DFT results

Within HSEsol, a 2D sheet of Cl5 I1 Pb3 (remark: doubtful: it includes the strain energy of another functional's geometry) is found to have an alloy formation energy referenced to the corresponding PbI2 and PbCl2 sheets of 2.387 meV per atom.
Within PBEsol, a 2D sheet of Cl1 I1 Pb1 (remark: doubtful: the cell and its end members may not have kept one structure) is found to have an alloy formation energy referenced to the corresponding PbI2 and PbCl2 sheets of 4.844 meV per atom.